Within hybrid DFT (HSE06), cubic calcium hexafluorozirconate (space group Fm-3m) is found to have a calculated lowest direct bandgap of 9.32 eV, a ρ of 2.61 g/cm^3 and an energy above the convex hull of competing phases of -39 meV atom⁻¹.

Ni3Si (space group I-4) was studied in DFT (r2SCAN), where its V/N equals 11 Å³ per atom.

HgSi2O4 (space group P6/mmm) was studied in r²SCAN+rVV10, where its shear modulus equals 28 GPa and its modulus of elasticity equals 70 GPa.

Ca2CdP2 (calcium cadmium phosphide) (space group Cmc21) was studied in DFT (PBE), where its magnetic moment equals 0.0 μ_B/atom.

Within spin-polarised G0W0@r²SCAN (with PBEsol+U's spin-orbit coupling added), MnNbO3 (manganese niobium oxide) (space group P-1) (start: r²SCAN) is found to have a spin–orbit-corrected G₀W₀(r²SCAN) bandgap of 1.63 eV, a conduction band edge spin splitting (r2SCAN+G0W0 with SOC) of 0.00 eV and an E(lowest empty d) − E_CBM (G₀W₀/r²SCAN + SOC) of 0.00 eV.

Mn2MoO5 (manganese molybdenum oxide) (space group I41/amd) (transition: Néel) was studied in r²SCAN+U fit to orders, where its θ_CW (fit to energies of magnetic configurations) equals -195 K, its spin-wave bandwidth (total-energy mapping method) equals 14 meV and its magnon speed from a fit to the energies of magnetic configurations equals 6.9 km/s.

Ba2SrMoO6 (barium strontium molybdenum oxide) (space group I4/m) was studied in DFT (r2SCAN), where its ρ equals 5.85 g/cm^3, its energy above the convex hull of competing phases equals -14 meV atom⁻¹ and its cohesion energy equals 5.72 eV/atom.

NpPd2Sb2 (neptunium palladium antimonide) (space group I4/mmm) was studied in DFT (PBE), where its V/N equals 23 Å³ per atom.